Simulation summary

C26H30Co2N16O6 (space group P-1) by r2SCAN+rVV10 → elastic constant (C44) 7.8 GPa, elastic constant (C55) 5.5 GPa, elastic constant (C66) 9.2 GPa, elastic constant (C14) -0.7 GPa, elastic constant (C15) -1.1 GPa, elastic constant (C16) -0.4 GPa
Ba8PtN2 (space group C2/m) by r2SCAN+rVV10 → elastic constant (C11) 13.4 GPa, elastic constant (C12) 7.4 GPa, elastic constant (C13) 5.4 GPa, elastic constant (C22) 9.7 GPa, elastic constant (C23) 5.2 GPa, elastic constant (C33) 16.8 GPa
CuNiP2O7 (space group C2) by r2SCAN+U → elastic constant (C11) 183 GPa, elastic constant (C12) 67.0 GPa, elastic constant (C13) 91.9 GPa, elastic constant (C22) 271 GPa, elastic constant (C23) 138 GPa, elastic constant (C33) 238 GPa
Ta4In (space group C2/m) by DFT-r2SCAN → elastic constant (C11) 321 GPa, elastic constant (C12) 112 GPa, elastic constant (C13) 116 GPa, elastic constant (C22) 282 GPa, elastic constant (C23) 141 GPa, elastic constant (C33) 251 GPa
Pt3CuGa (space group C2/c) by DFT-r2SCAN → elastic constant (C44) 76.8 GPa, elastic constant (C55) 47.1 GPa, elastic constant (C66) 83.1 GPa, elastic constant (C15) 39.4 GPa, elastic constant (C25) -34.0 GPa, elastic constant (C35) 25.1 GPa
Sc6P2TeSe3 (space group C2/m) by DFT-r2SCAN → elastic constant (C46) -8.3 GPa
Ca2IrPd3Ga4 (space group P-4m2) by DFT-r2SCAN → elastic constant (C11) 134 GPa, elastic constant (C12) 78.4 GPa, elastic constant (C13) 96.0 GPa, elastic constant (C33) 134 GPa, elastic constant (C44) 29.5 GPa, elastic constant (C66) 37.3 GPa
C28H16Cd2N4O8 (space group P-1) by r2SCAN+rVV10 → elastic constant (C24) -22.8 GPa, elastic constant (C25) 9.6 GPa, elastic constant (C26) -24.7 GPa, elastic constant (C34) -6.8 GPa, elastic constant (C35) -0.1 GPa, elastic constant (C36) -5.5 GPa